At the RPBE ΔSCF on r2SCAN+rVV10 geometries level, a surface Ru atom (bonded to H and 9 Ru, and to Al of the adsorbate; level with the adsorbate-free surface's top heavy atom; one of 3 alike) beside intact adsorbed AlH3(NMe3) on pristine Ru(0001) (surface coverage 0.99 nm⁻²) (remark: its lab check passed, but had no case like this) shows a Ru 3d5/2 BE (vs. EF, one-point calibration to experiment) of 279.75 eV and a ruthenium 3d5/2 core-electron binding energy shift (ΔCEBE) from the same level in the substrate of -0.24 eV.